{"compound": "CoTe", "space_group": "R3m, rhombohedral", "method": "r2SCAN", "distance between nearest cobalt atoms [Å]": 2.47, "distance between the nearest cobalt and tellurium atoms [Å]": 2.54}
{"compound": "Ca2Cl8PbV", "space_group": "P2/m, monoclinic", "method": "r²SCAN+U+rVV10", "DOS effective mass md* of the conduction band [m_0]": 3.8, "effective DOS Nc (T = 300 K) [per cm³]": 1.8e+20, "E(next same-spin CB) − E(lowest CB) [eV]": 0.00, "density-of-states mass md* for holes [m_0]": 20, "effective density of states for holes at T = 300 K [per cm³]": 2.2e+21, "energy separation to the next valence band of the same spin [eV]": 0.01}